Crystal, System, Functional, Remark, Result
Si3H8(ad) → SiH3SiHSiH3(ad) + H(ad) on Ni/Si-terminated NiSi(111) precovered with 2.6 × 10¹⁴ Si atoms/cm², slab area 1.16 × 10⁻¹⁴ cm² per cell, rev-vdW-DF2, this method missed its lab check on clean surfaces' barriers, energy barrier for the surface reaction from the adsorbed initial state 0.19 eV; reverse activation barrier from the separately adsorbed products 1.03 eV; TS energy vs. gas-phase reactant -0.33 eV
amorphous SiO2 with 4.1 OH per nm², "reaction OH* + CF3C2H4SH → C3H4F3S* + H2O, 1.45 nm² cell, gas at 10 Pa", transition-state theory on rev-vdW-DF2//r2SCAN+rVV10, this method missed its lab check on sticking probabilities; an unconfirmed saddle; one patch of a glass that a learned potential made; the slab has a lower form; with estimated vibrations, "Arrhenius activation energy at 250 °C, relative to the adsorbed state 1.37 eV; log k (base 10, k in s⁻¹) for the surface reaction from the adsorbed state at 250 °C -1.2; log10 of the back-reaction rate constant in s⁻¹ at 250 °C 9.4; base-10 logarithm of the reactive sticking coefficient, 250 °C -13.0"
clean TiN(100), "surface Ti atom (bonded to 5 N, and to O of the adsorbate; 0.1 Å below the adsorbate-free surface's top heavy atom) beside intact adsorbed HCOOH, adsorbed at a surface density of 0.86 × 10¹⁴ per cm²", r2SCAN+rVV10, "at best metastable, as a reacted form is lower", shortest Ti–N bond 2.08 angstrom; longest Ti–N bond 2.18 angstrom; Ti(surface)-O(adsorbate) bond distance 2.18 angstrom
gaseous TeO2Br2⁺, "doublet, cation of: dibromodioxotellurium", ωB97X-D3(BJ), -, lowest Hirshfeld spin population on a single O atom 0.01; maximum Hirshfeld spin population on a single O atom 0.93; lowest Hirshfeld spin population on a single Br atom -0.01; maximum Hirshfeld spin population on a single Br atom 0.04
Al(CH3)3/Rh(111) adsorption system, -, rev-vdW-DF2, this method missed its lab check, "adsorption energy, with more negative values meaning stronger binding -2.23 eV; formation energy relative to Al(s), CH4(g) and H2(g) -0.22 eV"
Si-terminated C54 TiSi2(010) with one adsorbed C atom per cell, "cut with its top layer 0.72 Å above the next (Ti) layer, 163 Å² surface cell, with a the shortest axis and c the longest", LAK + Boltzmann transport, the same calculation in r2SCAN missed its lab check on pure metals; the bare face reconstructs in this cell, "1 - p (0 for a specular surface) 0.731; surface-scattering contribution to the resistivity–thickness product per surface, thick-film limit, averaged over current directions 14.16 μΩ cm nm; resistivity increase due to surface scattering times film thickness, per surface, for thick films carrying current along [100] 13.30 μΩ cm nm; resistivity increase due to surface scattering times film thickness, per surface, for thick films carrying current along [001] 15.06 μΩ cm nm; diffuse surface scattering cross section per defect 46.5 Å²; ρt (defective) − ρt (clean), scaled to an areal defect density of 1 nm⁻² 9.00 μΩ cm nm"
amorphous HfO2 surface at a coverage of 6.7 OH per nm², "N atom (bonded to 2 C and Si, and to Hf of the surface) of intact adsorbed SiMe3(NMe2), adsorbed at a surface density of 0.84 × 10¹⁴ per cm²", PBEsol ΔSCF on r2SCAN+rVV10 geometries, "its lab check passed, but had no case like this; one small patch, and a learned potential made the glass", N 1s XPS peak position on a binding-energy scale zeroed at the adsorbate-free surface's vacuum level and calibrated with one measured line 403.54 eV
3-layer MoSe2 with AbA BcB AbA stacking, "stacking order: bottom → top, anions: uppercase", rev-vdW-DF2 with spin-orbit coupling, not checked against measurements, "Ev(Γ) vs. top-surface vacuum level -5.217 eV; layer-projected weight of the valence band maximum (VBM) on layer 1 from the bottom 19 %; layer-projected weight of the valence band maximum (VBM) on layer 2 from the bottom 62 %; layer-projected weight of the valence band maximum (VBM) on layer 3 from the bottom 19 %; conduction band minimum at 0.56 of the way along Γ–K relative to the top vacuum level -4.224 eV; layer-resolved CBM weight (layer 1, numbered bottom to top) 29 %"